Simulation summary

At the PBEsol level, HfO2: the (−111) surface of monoclinic HfO2 with 5 F and 1 H added, and 2 O removed, structure e02c72 shows an energy from the start of -1.63 eV.